a free-standing (-111) film of 8 cation layers cut from monoclinic (P21/c) HfO2, with 4 × (O replaced by 2 F) on each face per 44 Å² cell | r2SCAN+rVV10 (remark: not checked against measurements) | average bond length in cation layer 1 from the surface (averaged over both surfaces): 2.097 Å | average bond length in cation layer 2 from the surface (averaged over both surfaces): 2.122 Å | average bond length in cation layer 3 from the surface (averaged over both surfaces): 2.125 Å | average bond length in cation layer 4 from the surface (averaged over both surfaces): 2.125 Å
unsupported 6-cation-layer (001) slab cleaved from ferroelectric o-ZrO2 (Pca21), polar direction c, strained -3% along both in-plane directions, compensating ions added per 25 Å² cell: 1 OH⁻ on the positive side, 1 H⁺ on the negative side | r2SCAN+rVV10 (remark: not checked against measurements) | average bond distance in metal layer 1 counting from the positively polarised surface: 2.082 Å | average bond distance in metal layer 2 counting from the positively polarised surface: 2.126 Å | average bond distance in metal layer 3 counting from the positively polarised surface: 2.124 Å | average bond distance in metal layer 4 counting from the positively polarised surface: 2.124 Å | average bond distance in metal layer 5 counting from the positively polarised surface: 2.123 Å | average bond distance in metal layer 6 counting from the positively polarised surface: 2.091 Å
a free-standing (001) film of 6 cation layers cut from tetragonal (P42/nmc) Hf0.5Zr0.5O2, indexed on a 3.6 × 3.6 × 5.2 Å cell, Hf and Zr in alternate planes, with 1 × (O replaced by 2 F) on each face per 26 Å² cell | r2SCAN+rVV10 (remark: not checked against measurements; the film left that phase as it relaxed, and what it became depends on the search) | average bond length in cation layer 1 from the surface (averaged over both surfaces): 2.076 Å | average bond length in cation layer 2 from the surface (averaged over both surfaces): 2.116 Å | average bond length in cation layer 3 from the surface (averaged over both surfaces): 2.118 Å